- Al3CuPt (space group P3m1): PBE lattice constant a 4.239 Å, lattice constant c 5.075 Å, density 7.142 g/cm³, mean distance to the nearest neighbour 2.494 Å, shortest distance between two atoms 2.459 Å
- hcp Rh(0001) slab, d_slab = 6.5 Å: PBEsol density of states within about 0.2 eV of the Fermi level 2.076 states/eV per atom
- ordered MoS1.5Se0.5 (space group P2/m): MACE-MPA-0+D3(BJ) (machine-learned potential) volume 18 Å³ per atom
- Ta3HfO8 (space group C2/m): PBEsol formation energy -2.9 eV per atom
- Al4CuRu (space group I422), neutral copper-site vacancy, cell size N_atoms = 24: PBEsol density of states within about 0.4 eV of the Fermi level 0.506 states/eV per atom
- MgHfB4 (space group Pmmm): LDA density of states within about 0.4 eV of the Fermi level 0.219 states/eV per atom
- Al(111) slab, d_slab = 9.2 Å: LDA (remark: doubtful: it includes the strain energy of another functional's geometry) surface energy 1.0 J/m²; vs measured: Al (Fm-3m): mean surface energy = 0.98 J/m²
- GeSi2N4 (space group Cc): PBE+D3(BJ) calculated widest gap near the Fermi level 3.248 eV, calculated gap between filled and empty levels 3.248 eV
- AlSc3In2N6 (space group Cm): PBEsol formation energy -1.1 eV per atom
- CeRh2P2 (space group P4/nmm), (100) surface, 4.1 Å film: PBEsol work function 4.3 eV
- TiO2 (space group Pnma), (010) surface, 7.5 Å film: LDA ionization energy 8.0 eV; vs measured: TiO2 (phase not stated): ionisation energy = 7.3 eV
- InGaAl2N4 (space group P3m1), (11-20) surface, 8.1 Å film: PBE surface energy 1.5 J/m²
- GeBi2S2Te2 (space group R3m): LDA (remark: without LO-TO splitting) highest zone-center phonon 241 cm⁻¹
- AlPS4 (space group I-4), neutral aluminum antisite on the phosphorus site, cell size N_atoms = 30: mBJ net spin moment of the cell 2 μB, largest spin moment on one atom 0.345 μB
- Sb2SeTe2 (space group R-3m): SevenNet-0+D3(BJ) (machine-learned potential) volume 30 Å³ per atom
- Zr3O (space group P6_322), neutral zirconium-site vacancy, 24-atom host supercell, Zr-rich regime: PBE (remark: doubtful: it includes the strain energy of another functional's geometry) formation energy 2.4 eV
- Mo2WS3Se3 (space group Cm), free-standing 2D crystal, 2 monolayers: PBE+D3(BJ) calculated smallest direct gap 0.964 eV
- MgAg3 (space group I4/mmm), (100) surface, 6.1 Å film: PBE (remark: doubtful) density of states within about 0.2 eV of the Fermi level 0.317 states/eV per atom
- Ti3CN2 (space group Immm), neutral titanium-site vacancy (site 1 of 2), cell size N_atoms = 30: r2SCAN density of states within about 0.4 eV of the Fermi level 0.255 states/eV per atom
- ordered In0.5Ga0.5S (space group P6_3mc), free-standing 2D crystal, 2 monolayers: LDA (remark: doubtful) ionization energy 6.5 eV
- PtTiSi2(100) slab (space group Pmn2_1), d_slab = 4.0 Å: PBE density of states within about 0.2 eV of the Fermi level 0.574 states/eV per atom
- LuLa3O6(11-20) slab (space group P3m1), d_slab = 7.7 Å: PBE ionization energy 4.1 eV
- AlGa4B3N4As4 (space group P3m1): r2SCAN+rVV10 density of states within about 0.4 eV of the Fermi level 0.052 states/eV per atom
- Li (space group P-3m1), substitutional scandium atom, sublattice concentration 1/72: PBE (remark: doubtful: it includes the strain energy of another functional's geometry) substitution energy 1.0 eV
- Ag(111) slab, d_slab = 9.6 Å: PET-OMAD-S (machine-learned potential) surface energy 1.0 J/m²; vs measured: Ag (Fm-3m): mean surface energy = 1.14 J/m² (crystal-vapor)
- PbK3 (space group Pm-3m): PBE (remark: doubtful) density of states within about 0.4 eV of the Fermi level 0.902 states/eV per atom, energy of mixing from K and Pb in the Fm-3m structure -6.075 meV/atom
- ordered PtGe0.25Si0.75 (space group Pm): SevenNet-0 (machine-learned potential) volume 16 Å³ per atom
- AlGa4P2As3(100) slab (space group I-4m2), d_slab = 7.9 Å: PBEsol electron affinity 4.2 eV
- MoGeSi (space group I4mm), (110) surface, 6.9 Å film: PBE work function 4.2 eV
- Hg3Cd2ZnS3Te3(010) slab (space group Cm), d_slab = 6.5 Å: r2SCAN calculated band gap 1.3 eV
- Hg5Se2Te3 (space group Imm2): PBE lattice constant a 4.607 Å, lattice constant b 23.01 Å, lattice constant c 6.480 Å, density 7.463 g/cm³, mean distance to the nearest neighbour 2.764 Å, shortest distance between two atoms 2.703 Å
- 6R-CaSi2(11-20) slab, d_slab = 7.7 Å: PW91 work function 3.5 eV